First-principles data

HSE06 on r2SCAN geometries gives an O atom (neighbours Ga at 1.87 Å (which has 4 O), In at 2.15 Å (5 O), In at 2.19 Å (5 O); 2.86 Å from the defect) at an O vacancy (charge 0; the missing O was bonded to 3 In; nearest metals In at 1.8 Å, In at 2.3 Å, In at 2.3 Å, Ga at 3.6 Å and Zn at 3.6 Å) in low-density a-InGaZnO4 (ρ = 5.53 g/cm³) (remark: such values missed their lab check; a learned potential made the glass; the sign means little, as η is near 1) a ¹⁷O quadrupole coupling C_Q (eQV_zz/h) of -4.17 MHz and an electric-field-gradient (EFG) asymmetry η of 0.90.